| Crystal | Space group | Theory | Result |
|---|---|---|---|
| tetragonal Y3Fe4Ni2Ge6 | I4/mmm, no. 139 | r²SCAN | bulk modulus 117 GPa |
| trigonal ScHf2N | P3m1, no. 156 | r²SCAN | magnetic moment per atom 0.00 μB per atom |
| tetragonal Cu5InSe4 | P-4, no. 81 | r2SCAN+rVV10 | V/N 18.3 Å3/atom |
| monoclinic ZnAlGeN3 | Cc, no. 9 | r²SCAN | formation energy -0.76 eV per atom |